Calculated properties

coincidence interface of Rh(111) with Ta-terminated WC-type TaN(0001), near-coincidence 16:13 cell, rotated through 13.9°, TaN layer under 1.5% and 1.5% in-plane strain by RPBE (remark: the same calculation in r2SCAN missed its lab check; an idealized interface; its electronic or magnetic state is unsure) => work of adhesion 5.00 J/m²
bcc Mo(110) / Mo-terminated A15 Mo3Al(001) junction, bottom → top, 14:4 surface cells, ε$_{max}$ = 2.3%, close-packed rows ∥ by DFT (PBEsol) (remark: the same calculation in r2SCAN missed its lab check; an idealized interface; a lower structure may exist) => interfacial work of adhesion, Mo$_3$Al overlayer on Mo 4.86 J/m²